Formula	Space group	Case	Method	Remark	Result
Sr9Cu2Zn4O14	C2/m	Zn vacancy, site 4i at 0.39 0 0.8, in the growth that favours it most	r2SCAN with HSE06 band edges	further charges may be stable	E_f(q = +2, EF = E_VBM) 3.53 eV; E_f(q = +1, EF = E_VBM) 4.68 eV; E_f(q = 0, EF = E_VBM) 4.72 eV; E_f(q = -1, EF = E_VBM) 5.02 eV; E_f(q = -2, EF = E_VBM) 5.93 eV
Sr0.5La0.5Pd2Ge2	I4/mmm, tetragonal	randomly substituted solid solution	DFT-r2SCAN	-	mean atomic volume 19.7 A^3/atom